Simulation summary

With HISS, we obtain for Zr3Ir2RhGa3(10-10) surface in P-62m, no. 189 (film thickness 18.6 Å) a work function of 4.16 eV. With GGA-PBEsol, we obtain for LaTaGe(100) surface in P4/nmm, no. 129 (film thickness 10.1 Å) a calculated band gap of 0.00 eV. Calculations on neutral antisite Mg on the Se sublattice (6-fold site) in Ba3MgY3Se8 in R-3m, no. 166 (30 atoms per supercell) with HSE12s yield a density of states within about 0.4 eV of the Fermi level of 0.296 states/eV per atom. With r²SCAN, we obtain for a neutral Mo-on-S antisite (site 4 of 8) in ZrNb2MoS8 in P3m1 (36-atom cell) (remark: doubtful: a label or description may not fit the structure that was computed) a density of states within about 0.4 eV of the Fermi level of 0.337 states/eV per atom, a spin polarisation near the Fermi level of 20.93 %, a net spin moment of the cell of 1.645 μB and a largest spin moment on one atom of 1.865 μB. With r2SCAN+D3(BJ)-ATM, we obtain for As on the S site in CsAuS in Cmcm, no. 63 (1 out of 8) (remark: doubtful) a calculated widest gap near the Fermi level of 1.311 eV. Calculations on Se substituting for As (next to 3 Al and 1 In) in In5Al3As2Sb6 in Pm (1 in 4) with SG4 (remark: doubtful) yield a substitution energy of -0.07 eV. With GGA-PBEsol, we obtain for the (11-20) surface of PdNiF6 in R-3 (12.3 Å film) an ionization energy of 8.12 eV. Calculations on Zr2Ti2N3(110) surface in C2/m, no. 12 (film thickness 9.0 Å) with HSE12 yield a density of states within about 0.2 eV of the Fermi level of 0.293 states/eV per atom. With r²SCAN, we obtain for Sb on the Ta site in NaBa3TaO6 in R-3c, no. 167 (1 out of 4) a lattice constant a of 10.29 Å, a lattice constant c of 11.94 Å, a mean distance from the doped site to its 6 nearest neighbours of 2.023 Å and a change in volume per atom of 0.011 %. With GGA-PBEsol, we obtain for Ti6WIr5 in Cmmm, no. 65 a bulk modulus of 242 GPa. Calculations on a (11-20)-oriented slab of SrAgCu (approximately 11 Å thick, with Au on the outermost Ag sites) with HSE yield a calculated band gap of 0.00 eV. Calculations on Mg4Zn3(0001) surface in P63/m, no. 176 (film thickness 9.2 Å) with PBEsol+D3(BJ) (remark: doubtful: it includes the strain energy of another functional's geometry) yield a surface energy of 1.08 J/m2. Calculations on V7Co(100) surface in I4/mmm, no. 139 (film thickness 6.2 Å) with HSE12s yield a density of states within about 0.2 eV of the Fermi level of 0.870 states/eV per atom. With r²SCAN, we obtain for MgYPd2 in P4/mmm, no. 123 a density of states within about 0.4 eV of the Fermi level of 0.391 states/eV per atom. With HSE, we obtain for Si substituting for As (4-fold site) in Na3Ca3AlAs4 in P63mc (1 in 16) a calculated widest gap near the Fermi level of 1.185 eV, a calculated gap between filled and empty levels of 0.000 eV, a net spin moment of the cell of 1 μB and a largest spin moment on one atom of 0.177 μB. Calculations on the (110) surface of CuAl5 in Pmmm (11.2 Å film) with GGA-PBEsol (remark: doubtful) yield a density of states within about 0.2 eV of the Fermi level of 0.418 states/eV per atom.